Within r²SCAN, fcc Rh symmetric tilt Σ5 (310)/[001] GB with Zn solute (substituting for Rh 0.6 Å from the boundary plane, one solute atom per 0.91 nm²) (remark: this method missed its lab check) is found to have a solute segregation energy, referenced to a substitutional site in bulk Rh (negative values favour segregation) of -0.12 eV.